Within r2SCAN+rVV10, a MgBr2 layer stacked antiparallel on GaSe and sliding from the AbbA BaC to the AbbA CbA configuration (stacking sequence read from the bottom up, capital letters denote anions, lattice-matched by strain) (remark: not checked against measurements; the shear stress is rough) is found to have a peak interlayer shear stress (out of AbbA BaC stacking) of 218 MPa.